crystal & case & functional & remark & result \\
\hline
a-SiO2 (4.1 OH/nm²) & reaction Mo(C6H6)2 → Mo(C6H6)* + C6H6, 1.45 nm² cell & r2SCAN+rVV10 & one patch of a glass that a learned potential made; the slab has a lower form & Bader charge of the reacting O atom at the transition state -1.46 e; Bader charge of the reacting Mo atom at the transition state 1.09 e \\
wurtzite AlN alloyed with Y at 8.33% of the cation sites & stress-free, one quasi-random Al44Y4N48 cell, uniform polarization reversal through the layered hexagonal structure & r2SCAN+rVV10 & - & ferroelectric polarization Ps along c, half of the total reversal 2P_s 126.9 μC/cm²; average anion displacement relative to the cations 1.159 angstrom; effective charge per anion over the polarization reversal path -2.98 e \\
pair of neutral Ni and Ag atoms in vacuum & lowest electronic state found, spin-unrestricted & scalar-relativistic r2SCAN & - & expectation value of the S² operator with the atoms 2.2 Å apart 0.81 \\
C on O's site in a stack of amorphous HfO2 and amorphous SiO2 between TiN(001) electrodes with 1.7 more O per nm² & 2.1 Å from the electrode's outer plane at interface 1 (with the amorphous HfO2), at a site bonded to 2 Hf + 1 Ti, 8.6×10¹³ per cm² & HSE06 & one site in one model & change in the electrode's Bader electron count caused by the defect -0.62; Bader charge of the C atom -1.68 e \\
reaction CoCp(CO)* → Co(CO)* + (Cp)* on Co/Si-terminated CoSi(100) & - & RPBE//rev-vdW-DF2 & this method puts whole depositions too far uphill & reaction energy for separately adsorbed reactants and products 0.84 eV \\
vitreous Si2N2O & one Ar atom, at one cell's lowest site, centred 2.67 Å from the nearest atom of the undisturbed glass, closest contact Ar to O 2.79 Å & PBE0-D3(BJ) on r2SCAN+rVV10 geometries & not checked against measurements; a learned potential made the glass & ΔE_sol (free gas → dissolved state, negative if exothermic) 0.16 eV \\
elementary step NBN* + * → BN* + N* on Ru(0001) & - & RPBE//rev-vdW-DF2 & - & activation energy (Ea) relative to the adsorbed reactant state 1.20 eV \\
a-InGaZnO4 cooled at a rate of 270 × 10¹² K/s & In atom (neighbours O at 2.09, 2.11, 2.13, 2.15 and 2.25 Å; nearest metal Ga at 2.97 Å; 2.03 Å from the defect) at an O vacancy (charge +1; the missing O was bonded to 2 In and 1 Ga; nearest metals Ga at 1.8 Å, In at 2.0 Å, In at 2.5 Å, Ga at 3.5 Å and In at 3.5 Å) & r2SCAN & not checked against measurements; a learned potential made the glass; this method's Ga and In couplings were 30 to 70% too small in two measured radicals; the isotropic part lacks core polarization; this form is never the stable one in HSE06 & ¹¹⁵In hyperfine tensor average (Axx + Ayy + Azz)/3 384 MHz; ¹¹⁵In hyperfine coupling tensor principal component (smallest in magnitude) 361 MHz; second-strongest principal hyperfine coupling to the indium-115 nucleus 363 MHz; ¹¹⁵In hyperfine coupling tensor principal component (largest in magnitude) 429 MHz \\
CH3NH2* → CH2NH2* + H* on the Al-terminated RuAl(100) surface & - & optB88-vdW//rev-vdW-DF2 & the same calculation in rev-vdW-DF2 missed its lab check; the program warned about an electronic state & activation energy (Ea) relative to the adsorbed reactant state 1.54 eV \\
CH3C(C)CH2 on Al-terminated γ-TiAl(110) & - & rev-vdW-DF2 & this method missed its lab check & formation energy with CH4(g) and H2(g) as reference states 3.54 eV \\
Si substituting for Co at the B20 CoSi(001)/Ti-terminated TiN(111) coincidence interface & one antisite atom per 1.15 nm², matched at 6:15 surface cells, rotated by 0°, TiN strained by 1.5% and -2.4% & r2SCAN & this method missed its lab check; an idealized interface, with no sites tried inside the TiN; the host has moments that may be an artifact; the interface was relaxed in a higher electronic state; the conductor would break within itself first & antisite-induced change in W_sep per atom, Rice–Wang thermodynamic model, antisite on the TiN fracture surface (negative if embrittling) -0.41 eV; change in work of separation normalised per unit area, antisite on the TiN fracture surface -0.06 J m-2 \\
gas-phase reaction SiPh(OMe)3 → SiPh(OMe)2 + OMe & - & r2SCAN-D4//PBE0-D3(BJ) & not checked against measurements & bond dissociation enthalpy at 298 K 474.3 kJ/mol \\
clean copper (111) versus OH-terminated amorphous SiO2 (4.1 OH/nm²) & initial uptake of Hf(NO3)4 after the inhibitor butanethiol (100 Pa; a full layer wherever it stays), precursor at 10 Pa & transition-state theory on optB88-vdW//r2SCAN+rVV10 (no better than guessing on published processes) & r2SCAN+rVV10 missed its lab check on sticking probabilities; first steps on ideal surfaces, not a film's selectivity; one patch of a glass that a learned potential made; the slab has a lower form; this approach missed its lab check on selectivity; uptake on Cu(111) may be too high & log10 of the uptake rate ratio of Cu(111) to SiO2 at 250 °C -17.1 \\
OH-covered m-HfO2(-111) (terminal hydroxyls: 2.3 nm⁻², bridging hydroxyls: 2.3 nm⁻²) & MoO2Cl2 adsorbed, 1.31 nm² cell & ωB97M-V//r2SCAN+rVV10 & not checked against measurements & non-dissociative adsorption energy (negative if bound) -2.41 eV \\
thermal atomic layer deposition of Mo on Mo(110) from MoO2Cl2 and (CH3)3CNH2, with MoO2Cl2 dosed first & doses: 10 Pa for 2 s then 100 Pa for 10 s, with 5 s purges & a mean-field microkinetic model on optB88-vdW//rev-vdW-DF2 (worse than guessing on published processes) & this model missed its lab check; saturation is unsure, as dense layers rebuild the surface; no growth of Mo, with solid MoO2 favoured; that may be false, as this functional puts deposition too far uphill & net areal density of Mo atoms added per cycle at 200 °C 0.00 atoms/nm²; net areal density of Mo atoms added per cycle at 300 °C 0.00 atoms/nm²; net areal density of Mo atoms added per cycle at 400 °C 0.00 atoms/nm² \\
SiH3Br on W(110) & - & RPBE//rev-vdW-DF2 & the same calculation in rev-vdW-DF2 missed its lab check on binding energies; some starts fell apart, so it may be short-lived & adsorption free energy in the harmonic approximation at 200 °C and 10 Pa -0.88 eV; adsorption free energy in the harmonic approximation at 300 °C and 10 Pa -0.62 eV; adsorption free energy in the harmonic approximation at 400 °C and 10 Pa -0.37 eV \\